Computed values

Q: What does DFT-r2SCAN give for RbB3O5 in P212121, No. 19?
A: The shear modulus is 21.0 GPa, the Young's modulus is 50.3 GPa, the Poisson ratio is 0.20, the density is 2.86 g/cm³, the hydrostatic bulk modulus is 20.3 GPa and the universal anisotropy index is 2.6.

Task: estimate the DFT-r2SCAN result for IrF4 in Fdd2, No. 43.
Answer: effective density of valence states at 300 K 1e+21 per cm³, distance to the next valence band of its spin 0.00 eV and distance to the valence top of the other spin 0.28 eV